Simulation summary

Compound & Space group & System & Method & Remark & Result \\
\hline
Y4Rh3Au & P4/mmm & Hf substituting for Y (13-fold site), 1 in 16 & hybrid DFT (HSE06) & - & D(E) averaged from about 0.4 eV below to about 0.4 eV above E$_F$ 0.439 states/eV per atom \\
AuCa$_2$Pt & No. 225 & $\mathrm{Y_{Ca}}$ defect, 1 of 16 replaced & vdW-DF-cx & - & D(E) averaged from about 0.4 eV below to about 0.4 eV above E$_F$ 0.472 states/eV per atom \\
CrIr$_2$Rh & No. 40 & - & DFT (PBEsol) & - & D(E) averaged from about 0.4 eV below to about 0.4 eV above E$_F$ 0.910 states/eV per atom; spin polarization P close to the Fermi level 9.95 %; maximum local spin moment 0.347 μ_B \\
BNi$_6$Sc$_2$ & No. 225 & $\mathrm{Ga_{B}}$ defect, 1 of 4 replaced & r2SCAN+SOC & doubtful: the average over energy may be far from the value at the Fermi level itself, and can even change the other way & D(E) averaged from about 0.4 eV below to about 0.4 eV above E$_F$ 0.492 states/eV per atom \\
CrHf$_4$N$_3$ & No. 194 & - & rMGGAC & - & D(E) averaged from about 0.4 eV below to about 0.4 eV above E$_F$ 0.376 states/eV per atom; spin polarization P close to the Fermi level 24.84 %; maximum local spin moment 3.121 μ_B \\
VMo2NbS8 & Cm & neutral V-on-Mo antisite (site 1 of 2), 24-atom cell & HSE06+D3(BJ) & - & D(E) averaged from about 0.4 eV below to about 0.4 eV above E$_F$ 0.140 states/eV per atom; spin polarization P close to the Fermi level -26.48 %; total spin moment per cell 4.479 μ_B; maximum local spin moment 1.191 μ_B \\
In$_3$Zr$_5$ & No. 65 & - & r2SCAN+SOC & - & D(E) averaged from about 0.4 eV below to about 0.4 eV above E$_F$ 0.899 states/eV per atom \\
AuCu$_2$GaS$_4$ & No. 121 & $\mathrm{P_{S}}$ defect, 1 of 16 replaced & DFT (PBEsol) & - & D(E) averaged from about 0.4 eV below to about 0.4 eV above E$_F$ 0.546 states/eV per atom \\